{"formula": "Cs2CdSbH", "sg": "P21/m, no. 11", "xc": "PET-OMat-S (machine-learned potential)", "bulk modulus [GPa]": 11}
{"formula": "Hf2Cu2PbSiAs2", "sg": "P-4m2, no. 115", "xc": "DFT-PBEsol", "formation energy [eV/atom]": -0.3}
{"formula": "In4NPAs2", "sg": "P-4m2, no. 115", "xc": "DFT (r2SCAN)", "volume [Å³/atom]": 24}
{"formula": "Pt7Co", "sg": "Fm-3m, no. 225", "xc": "DFT (LDA)", "remark": "doubtful", "net magnetic moment [μB/atom]": 0.5}
{"formula": "Al5N3O3", "sg": "Pmm2, no. 25", "xc": "SevenNet-l3i5 (machine-learned potential)", "formation energy [eV/atom]": -2.1}
{"formula": "AgAu2Al3In", "sg": "Amm2, no. 38", "xc": "DFT (r2SCAN)", "density [g/cm³]": 9.303, "mean distance to the nearest neighbour [Å]": 2.765, "lattice constant a [Å]": 4.266, "lattice constant b [Å]": 4.101, "lattice constant c [Å]": 28.47, "mean distance from the Au site to its 12 nearest neighbours [Å]": 2.897}
{"formula": "Cd2HgZnS4", "sg": "Pm", "case": "-1.5% biaxial strain in the (001) plane", "xc": "GLLB-SC", "hole mass (harmonic mean over directions) [m_e]": 0.407}
{"formula": "Ca5P8", "sg": "C2/m", "case": "+2% biaxial strain in the (001) plane", "xc": "DFT (LDA)", "hole mass (harmonic mean over directions) [m_e]": 0.669}
{"formula": "HgPb3Se2Te2", "sg": "Cmmm, no. 65", "case": "+2.4% isotropic strain within the (010) plane", "xc": "DFT (r2SCAN)", "remark": "doubtful", "energy relative to the unstrained cell [meV/atom]": 13.16}
{"formula": "Zn3Al2S5Se", "sg": "R3", "xc": "PET-OMat-S (machine-learned potential)", "lowest optical phonon at the zone centre (negative if imaginary) [cm⁻¹]": 74.61}
{"formula": "HfZr3O8", "sg": "I-42m", "case": "+0.75% biaxial strain in the (100) plane", "xc": "PET-OMat-S (machine-learned potential)", "energy relative to the unstrained cell [meV/atom]": 1.451, "mean in-plane stress, positive in tension [GPa]": 2.636}
{"formula": "MgHf2Pt4Zn", "sg": "R-3m", "case": "+2.4% uniaxial strain along [0001]", "xc": "DFT (r2SCAN)", "lattice constant a [Å]": 4.511, "lattice constant c [Å]": 22.79, "density [g/cm³]": 15.21, "mean distance to the nearest neighbour [Å]": 2.761, "shortest distance from Mg to its first shell of neighbours [Å]": 2.754, "longest distance from Mg to its first shell of neighbours [Å]": 2.888}
{"formula": "Ba3CaTi4O10", "sg": "I4/mmm", "xc": "hybrid DFT (HSE06)", "theoretical band gap [eV]": 0.0}
{"formula": "C6H4S4", "sg": "P21/c, no. 14", "case": "at 1.5 gigapascals", "xc": "rVV10", "remark": "doubtful", "mean electron effective mass [m_e]": 1.32}
{"formula": "Ag2CaSiS4", "sg": "Pmn21, no. 31", "case": "+1.5% isotropic strain within the (001) plane", "xc": "DFT (r2SCAN)", "median energy of the optical transitions [eV]": 6.296, "energy relative to the unstrained cell [meV/atom]": 2.188, "mean in-plane stress, positive in tension [GPa]": 1.052}
{"formula": "Hf4NiGa", "sg": "P4/mcc, no. 124", "xc": "DFT (LDA)", "remark": "doubtful: it includes the strain energy of another functional's geometry", "formation energy [eV/atom]": -0.4}